Simulation summary

α-cristobalite SiO2(101) with 4.9 OCH3 per nm², reaction MoOCl4 → MoOCl4* (with its Mo=O added across a bond of the surface's Si, which opens), 1.63 nm² cell / r2SCAN+rVV10 (remark: not checked against measurements) / reaction energy before product desorption, relative to the separated reactants 0.84 eV
amorphous HfO2 with 6.7 OH per nm², tetrakis(dimethylamido)hafnium adsorbed on a full inhibitor layer of 1-octanethiol (bound by OctSH + OH* → C8H17S* + H2O; 4.2 per nm²), less one molecule per cell,, 1.19 nm² cell / transition-state theory on HSE06-D3(BJ)//r2SCAN+rVV10 (remark: not checked against measurements; one patch of a glass that a learned potential made; with estimated vibrations) / base-10 logarithm of the rate constant for desorption of the intact molecule in s⁻¹ at 150 °C 11.3 / base-10 logarithm of the rate constant for desorption of the intact molecule in s⁻¹ at 250 °C 12.8
amorphous Si3N4 with 4.3×10¹⁴ cm⁻² NH2 and 4.3×10¹⁴ cm⁻² NH, reaction N-H* + Ru(EtCp)2 → N-Ru(EtCp)* + EtCpH (Ru(EtCp)2 = bis(ethylcyclopentadienyl)ruthenium) at a full inhibitor layer of octylphosphonic acid (bound by OctPO3H2 + NH2* → PC8H18O3* + NH3; 4.3 per nm²), less one molecule per cell,, 1.16 nm² supercell, gas pressure 10 Pa / transition-state theory on HSE06-D3(BJ)//r2SCAN+rVV10 (remark: not checked against measurements; from a constrained structure, not a true saddle; its edge-sharing tetrahedra may be unusually reactive; one patch of a glass that a learned potential made; the reference layer relaxed to a lower form; the slab has a lower form; with estimated vibrations) / log10 of the forward rate constant from the adsorbed state (s⁻¹) at 250 °C -55.7
clean Ru(0001), TiI4 adsorbed on a full inhibitor layer of butanethiol (bound by BuSH → C4H9S* + ½ H2; 5.7 per nm²), less one molecule per cell,, cell footprint 1.57 nm² / rev-vdW-DF2//r2SCAN+rVV10 (remark: not checked against measurements; the adsorbed precursor is ionized, so this holds only at about one per cell) / molecular adsorption energy (negative if bound) -0.87 eV
bare W(110), reaction Hf(MeCp)2Me2 → C14H19Hf* + H* (by C-H scission; Hf(MeCp)2Me2 = dimethylbis(methylcyclopentadienyl)hafnium) at a full inhibitor layer of acetylacetone (enol) (bound by Hacac → C5H7O2* + ½ H2; 2.7 per nm²), 1.48 nm² cell / rev-vdW-DF2//r2SCAN+rVV10 (remark: not checked against measurements; a product has no bond to the surface, and might desorb) / reaction energy before product desorption, relative to the separated reactants 0.56 eV
TiN(111) + 1 ML O (next-layer N sites) + 1/3 ML H (on O), reaction O-H* + Ru(cymene)(chd) → O-Ru(chd)(cymene·H)* (Ru(cymene)(chd) = (1,3-cyclohexadiene)(p-cymene)ruthenium), 0.93 nm² supercell, gas pressure 10 Pa / transition-state theory on r2SCAN+rVV10 (remark: this method missed its lab check on sticking probabilities; crowded by its periodic images; from a constrained structure, not a true saddle; with estimated vibrations) / log10 of the prefactor of the reaction from the adsorbed state in s⁻¹ at 250 °C 13.1 / log10 of the forward rate constant from the adsorbed state (s⁻¹) at 250 °C 1.3
clean Cu(111), reaction Ru(EtCp)2 → C14H17Ru* + H* (by C-H scission; Ru(EtCp)2 = bis(ethylcyclopentadienyl)ruthenium) at a full inhibitor layer of butyl(dimethylamino)dimethylsilane (bound by SiMe2(nBu)(NMe2) → SiC8H20N* + ½ H2; 1.3 per nm²), cell footprint 1.48 nm² / optB88-vdW//r2SCAN+rVV10 (remark: not checked against measurements) / reaction energy before product desorption, relative to the separated reactants -0.20 eV